{"compound": "H interstitial in amorphous In-Ga-Sn-O (In:Ga:Sn = 4:1:1)", "system": "155-atom model no. 6", "method": "r²SCAN", "remark": "a learned potential made the glass; not checked against measurements", "mean relative energy of all O-site configurations vs. the lowest-energy structure found, charge +1 [eV]": 1.04, "energy scatter (1σ) over all O sites, charge +1 [eV]": 0.48}